a free-standing (111) film of 6 cation layers cut from cubic (fluorite, Fm-3m) CeO2, 1×2 cell, bare, doped with 2 Gd for Ce and 1 O vacancy per 102 Å² cell, dopants in the outermost cation layer / LDA on r2SCAN+rVV10 geometries (remark: not checked against measurements) / solution energy (taking up bixbyite Gd2O3 and giving off fluorite CeO2) 0.129 eV per Gd / change in the vacuum level difference across the slab relative to the undoped slab (surface closer to the dopants minus surface farther away) -0.30 eV